{"formula": "h-boron nitride", "case": "Al_{B}-N_{B} associate, at the measured lattice, charge +2, atom: B with 3 N at 1.41 to 1.51 Å, 2.5 Å from the defect", "xc": "r²SCAN ΔSCF", "remark": "such values missed their lab check, which had only other elements", "core-level B 1s binding-energy shift (relative to the perfect crystal) [eV]": 2.48, "initial-state part of the B 1s shift (relative to the perfect crystal) [eV]": 2.64, "final-state (screening) part of the B 1s shift (relative to the perfect crystal) [eV]": -0.16}
{"formula": "clean a-Al2O3 slab", "case": "B atom (in BCl2; bonded to 2 Cl, and to 2 O of the surface) of reacted BCl3 (split into BCl2 (on Al and O) and Cl (on Al)), adsorbed at a surface density of 0.90 × 10¹⁴ per cm²", "xc": "r²SCAN ΔSCF on r²SCAN+rVV10 geometries", "remark": "not checked against measurements; one small patch, and a learned potential made the glass; other products may be lower", "core-level B 1s binding-energy shift (relative to B bonded to 3 Cl in gaseous BCl3) [eV]": -0.72, "initial-state part of the B 1s shift (relative to B bonded to 3 Cl in gaseous BCl3) [eV]": 0.13, "final-state (screening) part of the B 1s shift (relative to B bonded to 3 Cl in gaseous BCl3) [eV]": -0.85}
{"formula": "hydroxylated (001) surface of anatase TiO2 with 4.7 terminal OH groups per nm²", "case": "B atom (bonded to 3 F, and to O of the surface) of intact adsorbed BF3, adsorbed at a surface density of 0.78 × 10¹⁴ per cm²", "xc": "HSE06 ΔSCF on r²SCAN+rVV10 geometries", "remark": "not checked against measurements; the real surface's full reconstruction is left out", "core-level B 1s binding-energy shift (relative to B bonded to 3 F in gaseous BF3) [eV]": -3.68}